{"compound": "pristine iridium (111) substrate", "system": "N atom (bonded to O, and to 3 Ir of the surface) of intact adsorbed NO, at a coverage of 0.98/nm²", "method": "r²SCAN on r²SCAN+rVV10 geometries", "ground-state q_Bader(N) [e]": -0.10, "Bader charge of N with the core hole (hole charge included) [e]": -0.46, "Bader electrons gained by the adsorbate upon core-hole creation (overestimates the charge transfer)": 1.08}
{"compound": "an interstitial O2 molecule in amorphous InGaZnO4 of low density (5.24 g/cm³)", "system": "at a site beside a void where it rests at charge 0 as a triplet O2 molecule, with O bonded to no metal, and O bonded to no metal, Fermi level at the conduction band minimum, against O2 gas", "method": "DD-PBE0", "remark": "a learned potential made the glass; not checked against measurements, and a related check on crystals missed; without dispersion; one site in one model; includes a lasting rearrangement of the glass", "E_form, charge state -1 [eV]": -0.84, "E_form, charge state -2 [eV]": -2.31}
{"compound": "an isolated pair of neutral Zr and Rh atoms", "system": "lowest electronic state found, relative to the separate atoms", "method": "scalar-relativistic ωB97M-V", "remark": "not checked against measurements", "interaction potential at an internuclear distance of 1.3 Å [eV]": 36.54, "interaction potential at an internuclear distance of 1.4 Å [eV]": 19.73, "interaction potential at an internuclear distance of 1.5 Å [eV]": 9.390, "interaction potential at an internuclear distance of 1.6 Å [eV]": 3.164, "interaction potential at an internuclear distance of 1.8 Å [eV]": -2.521, "interaction potential at an internuclear distance of 2 Å [eV]": -4.130}
{"compound": "CuAl2", "space_group": "I4/mcm, tetragonal", "system": "In dopant on an Al site", "method": "r²SCAN + defect scattering theory", "remark": "not checked against measurements", "Δρ0,avg/c in the dilute limit [μΩ cm per at.%]": 0.581, "specific residual resistivity along the a axis (dilute limit) [μΩ cm per at.%]": 0.625, "c-axis residual resistivity per atomic percent in the dilute limit [μΩ cm per at.%]": 0.492}
{"compound": "diamond cubic Si", "space_group": "Fd-3m, cubic", "system": "In substitutional complexed with a vacancy, -2 charge state, S = 1/2, approximate C2h symmetry", "method": "r²SCAN on HSE06 geometries", "combined contribution of all indium atoms to the net spin magnetisation [electrons]": -0.01, "combined contribution of all silicon atoms to the net spin magnetisation [electrons]": 1.01}
{"compound": "wurtzite AlN", "space_group": "P63mc", "system": "interstitial Fe", "method": "DFT (r2SCAN)", "Bader charge of the Fe atom in charge state +3 [e]": 1.00, "Bader charge of the Fe atom in charge state +2 [e]": 0.68, "Bader charge of the Fe atom in charge state +1 [e]": 0.36, "Bader charge of the Fe atom in charge state 0 [e]": -0.27, "Bader charge of the Fe atom in charge state -1 [e]": -0.91}
{"compound": "SiO2/Si0.75Ge0.25(001) strained to Si", "system": "Si atom (bonded to 2 O at 1.64 to 1.65 Å and 2 Si at 2.33 to 2.35 Å; 3.9 Å from the defect's centre; 0.8 Å into the Si0.75Ge0.25 from the interface) at interstitial H (charge +1; 1.4 Å into the amorphous SiO2 from the interface) in a stack", "method": "hybrid DFT (HSE06)", "remark": "one small model of the interface; the alloy is an ordered stand-in", "silicon partial atomic charge (IAO scheme, ground state) [e]": 1.06}
{"compound": "the gas-phase reaction GaH2(NHtBu) → GaH2(NH2) + Me2C=CH2", "method": "transition-state theory on ωB97M(2)//PBE0-D3(BJ)", "remark": "not checked against measurements", "common logarithm of the unimolecular rate coefficient in the high-pressure limit (s⁻¹), 200 °C": -21.1, "common logarithm of the unimolecular rate coefficient in the high-pressure limit (s⁻¹), 300 °C": -15.0, "common logarithm of the unimolecular rate coefficient in the high-pressure limit (s⁻¹), 400 °C": -10.7}